Computed values

the decomposition of adsorbed cyclo[C(CHCO)CHCHCHCH] to adsorbed cyclo[C(CH)CHCHCHCH] and adsorbed CO on Rh(100) was studied in harmonic transition-state theory on RPBE//rev-vdW-DF2, where its log10 of the forward rate coefficient in s⁻¹ at 200 °C equals 9.8, its log10 of the forward rate coefficient in s⁻¹ at 300 °C equals 10.5, its log10 of the forward rate coefficient in s⁻¹ at 400 °C equals 11.0 and its log₁₀(k_−1/s⁻¹), reverse step, per site with θ = 1 for each reacting adsorbate, T = 300 °C equals 2.5.
Within harmonic transition-state theory on rev-vdW-DF2, dissociation of adsorbed Ir(hfac)(CO)2 into adsorbed Ir(CF3C(O)CC(CF3)O)(CO)2 and adsorbed H on Ir(111) carrying 11.2 preadsorbed Al atoms per nm² (1.61 nm² cell, hfac: hexafluoroacetylacetonate) (remark: this method missed its lab check on clean surfaces' barriers; the surface itself rearranges; it may split as it lands; the layer rearranges into a higher form than its reference, and a lower one may exist; the search may have missed a lower arrangement of the layer; only an estimate, as no saddle converged; may be too fast, as any rise to the separated fragments isn't counted; further bonds break past the saddle) is found to have a log10 of the forward rate coefficient in s⁻¹ at 200 °C of -9.0, a log10 of the forward rate coefficient in s⁻¹ at 300 °C of -5.0 and a log10 of the forward rate coefficient in s⁻¹ at 400 °C of -2.2.
the reaction Hf(N(CH3)2)3(NH2)(Cp)* → Hf(N(CH3)2)3(Cp)* + NH2* on Hf/N-terminated HfN(100) was studied in harmonic transition-state theory on rev-vdW-DF2 (remark: this method missed its lab check on barriers; only an estimate, as no saddle converged), where its log10 of the forward rate coefficient in s⁻¹ at 200 °C equals 3.4, its log10 of the forward rate coefficient in s⁻¹ at 300 °C equals 5.0, its log10 of the forward rate coefficient in s⁻¹ at 400 °C equals 6.2 and its log₁₀(k_−1/s⁻¹), reverse step, per site with θ = 1 for each reacting adsorbate, T = 300 °C equals 10.3.
Within harmonic transition-state theory on optB88-vdW//rev-vdW-DF2, the surface reaction NH3* + F* → NH2* + HF* on the Al-terminated NiAl(100) surface (remark: the same calculation in rev-vdW-DF2 missed its lab check on barriers; a lower minimum lies just before the saddle; a reactant or product has no intact minimum) is found to have a log10 of the forward rate constant in s⁻¹ at 200 °C, per site at unit coverages of -6.8, a log10 of the forward rate constant in s⁻¹ at 300 °C, per site at unit coverages of -3.6 and a log10 of the forward rate constant in s⁻¹ at 400 °C, per site at unit coverages of -1.3.
Within harmonic transition-state theory on rev-vdW-DF2, the decomposition of SiH3CH3* to SiH2CH3* + H* over Ni/Si-terminated NiSi(111) in the presence of coadsorbed CH2CHCH2 (1.7 nm⁻²) (surface cell area 1.16 nm²) (remark: this method missed its lab check on clean surfaces' barriers) is found to have a log10 of the forward rate coefficient in s⁻¹ at 200 °C of 11.6, a log10 of the forward rate coefficient in s⁻¹ at 300 °C of 11.6, a log10 of the forward rate coefficient in s⁻¹ at 400 °C of 11.6, a log₁₀(k_−1/s⁻¹), reverse step, per site with θ = 1 for each reacting adsorbate, T = 300 °C of 2.6 and a log10(reaction probability per collision from the gas) at 300 °C, site blocking by the layer ignored of -0.4.
SiH3CH3* → CH3* + SiH3* on the (100) face of CoSi, Co/Si-terminated, with 8.5 Cl nm⁻² preadsorbed (surface cell area 1.17 nm²) was studied in harmonic transition-state theory on rev-vdW-DF2 (remark: this method missed its lab check on clean surfaces' barriers; the surface itself rearranges; the saddle has no imaginary mode on a rigid slab; the layer rearranges into a higher form than its reference, and a lower one may exist), where its log10 of the forward rate coefficient in s⁻¹ at 200 °C equals -19.7, its log10 of the forward rate coefficient in s⁻¹ at 300 °C equals -14.7, its log10 of the forward rate coefficient in s⁻¹ at 400 °C equals -11.2 and its log₁₀(k_−1/s⁻¹), reverse step, per site with θ = 1 for each reacting adsorbate, T = 300 °C equals 0.4.
Within harmonic transition-state theory on optB88-vdW//rev-vdW-DF2, the reaction W(CH3)Br4* + H* → WBr4* + CH4* on W(110) (remark: the same calculation in rev-vdW-DF2 missed its lab check on barriers; the barrier may be far too high, as the path may not begin at the reactant's lowest pose; the path's real top is probably higher; only an estimate, as no saddle converged) is found to have a log10 of the forward rate constant in s⁻¹ at 200 °C, per site at unit coverages of 5.0, a log10 of the forward rate constant in s⁻¹ at 300 °C, per site at unit coverages of 6.5, a log10 of the forward rate constant in s⁻¹ at 400 °C, per site at unit coverages of 7.6 and a log₁₀(k_−1/s⁻¹), reverse step, per site with θ = 1 for each reacting adsorbate, T = 300 °C of 2.9.
Within harmonic transition-state theory on rev-vdW-DF2, the step SiFN(CH3)2* → N(CH3)2* + SiF* on the tetragonal polymorph of MoSi2, (110) facet, Mo/Si-terminated (remark: this method missed its lab check on barriers) is found to have a log10 of the forward rate coefficient in s⁻¹ at 200 °C of 4.8, a log10 of the forward rate coefficient in s⁻¹ at 300 °C of 6.3, a log10 of the forward rate coefficient in s⁻¹ at 400 °C of 7.4 and a log₁₀(k_−1/s⁻¹), reverse step, per site with θ = 1 for each reacting adsorbate, T = 300 °C of 7.8.
the reaction Al(CH3)(Cp)* → Al(Cp)* + CH3* on Al/Ru-terminated RuAl(110) was studied in harmonic transition-state theory on RPBE//rev-vdW-DF2 (remark: an adsorbate's ring lies on the surface, and has nearly left its metal), where its log10 of the forward rate coefficient in s⁻¹ at 200 °C equals 4.0, its log10 of the forward rate coefficient in s⁻¹ at 300 °C equals 5.3, its log10 of the forward rate coefficient in s⁻¹ at 400 °C equals 6.3 and its log₁₀(k_−1/s⁻¹), reverse step, per site with θ = 1 for each reacting adsorbate, T = 300 °C equals 11.2.
Within harmonic transition-state theory on rev-vdW-DF2, the reaction cod* → cyclo[CH2CH2CHCHCH2CHCHCH]* + H* on Al/Cu-terminated θ-CuAl2(101) (cod: 1,5-cyclooctadiene) (remark: this method missed its lab check on barriers) is found to have a log10 of the forward rate coefficient in s⁻¹ at 200 °C of 5.0, a log10 of the forward rate coefficient in s⁻¹ at 300 °C of 6.2, a log10 of the forward rate coefficient in s⁻¹ at 400 °C of 7.2, a log₁₀(k_−1/s⁻¹), reverse step, per site with θ = 1 for each reacting adsorbate, T = 300 °C of 6.5 and a log₁₀ of the surface reaction probability per collision from the gas phase at 300 °C of -4.7.
Within harmonic transition-state theory on rev-vdW-DF2, the reaction SiH3Cl* → SiH2Cl* + H* on Ru/Si-terminated CsCl-type RuSi(110) precovered with 6.2 CO per nm² (0.97 nm² cell) (remark: this method missed its lab check on clean surfaces' barriers; it may split as it lands) is found to have a log10 of the forward rate coefficient in s⁻¹ at 200 °C of 6.5, a log10 of the forward rate coefficient in s⁻¹ at 300 °C of 7.6 and a log10 of the forward rate coefficient in s⁻¹ at 400 °C of 8.5.
the reaction Zr(MeCp)* → Zr(cyclo[C(CH3)CHCCHCH])* + H* on Al-terminated D023-ZrAl3(110) was studied in harmonic transition-state theory on r2SCAN+rVV10//rev-vdW-DF2 (remark: the same calculation in rev-vdW-DF2 missed its lab check on barriers), where its log10 of the forward rate coefficient in s⁻¹ at 200 °C equals -5.5, its log10 of the forward rate coefficient in s⁻¹ at 300 °C equals -2.4, its log10 of the forward rate coefficient in s⁻¹ at 400 °C equals -0.2 and its log₁₀(k_−1/s⁻¹), reverse step, per site with θ = 1 for each reacting adsorbate, T = 300 °C equals 2.4.
Al(CH3)2(Cp)* → Al(CH3)(Cp)* + CH3* on the Al/Co-terminated CoAl(110) surface was studied in harmonic transition-state theory on optB88-vdW//rev-vdW-DF2 (remark: the same calculation in rev-vdW-DF2 missed its lab check on barriers; an adsorbate's ring lies on the surface, and has nearly left its metal; no saddle, as the path falls straight to the products), where its log10 of the forward rate coefficient in s⁻¹ at 200 °C equals 13.0, its log10 of the forward rate coefficient in s⁻¹ at 300 °C equals 13.1, its log10 of the forward rate coefficient in s⁻¹ at 400 °C equals 13.1 and its log₁₀(k_−1/s⁻¹), reverse step, per site with θ = 1 for each reacting adsorbate, T = 300 °C equals 0.8.
the reaction TiBr* + H* → Ti* + HBr* on Si/Ti-terminated C54-TiSi2(131) (axes a < b < c) was studied in harmonic transition-state theory on r2SCAN+rVV10//rev-vdW-DF2 (remark: the same calculation in rev-vdW-DF2 missed its lab check on barriers; no saddle, and the path may rise further), where its log10 of the forward rate constant in s⁻¹ at 200 °C, per site at unit coverages equals -11.8, its log10 of the forward rate constant in s⁻¹ at 300 °C, per site at unit coverages equals -7.2 and its log10 of the forward rate constant in s⁻¹ at 400 °C, per site at unit coverages equals -4.0.
Within harmonic transition-state theory on optB88-vdW//rev-vdW-DF2, the reaction Ni(CH2CHCH)* → Ni* + CH2CHCH* on Ni-terminated δ-Ni2Si(100) (axes b < a < c) precovered with 8.6 SiCl per nm² (surface cell area 1.05 nm²) (remark: the same calculation in rev-vdW-DF2 missed its lab check on clean surfaces' barriers; the layer rearranges into a higher form than its reference, and a lower one may exist; the layer has a lower arrangement that the search missed; the barrier may be far too high, as the path may not begin at the reactant's lowest pose; the saddle has no imaginary mode on a rigid slab) is found to have a log10 of the forward rate coefficient in s⁻¹ at 200 °C of -13.4, a log10 of the forward rate coefficient in s⁻¹ at 300 °C of -8.8 and a log10 of the forward rate coefficient in s⁻¹ at 400 °C of -5.6.
acetylacetonate transfer from adsorbed Zn(acac) to the Pt(111) surface to leave a bare Zn adatom (acac: acetylacetonate) was studied in harmonic transition-state theory on r2SCAN+rVV10//rev-vdW-DF2 (remark: the same calculation in rev-vdW-DF2 missed its lab check on barriers), where its log10 of the forward rate coefficient in s⁻¹ at 200 °C equals 0.6, its log10 of the forward rate coefficient in s⁻¹ at 300 °C equals 2.8, its log10 of the forward rate coefficient in s⁻¹ at 400 °C equals 4.4 and its log₁₀(k_−1/s⁻¹), reverse step, per site with θ = 1 for each reacting adsorbate, T = 300 °C equals 11.0.